DFT results

[PBEsol] 3C-SiC (space group F4̄3m) (remark: doubtful: it includes the strain energy of another functional's geometry): E − E(P63mc) = 1.14 meV per atom
[PBEsol] zinc-blende ZnS (space group F4̄3m): E − E(P63mc) = -1.36 meV per atom
[PBE+D2] MoN (space group I4/mmm) (remark: doubtful: it includes the strain energy of another functional's geometry): E − E(P63mc) = 277.0 meV per atom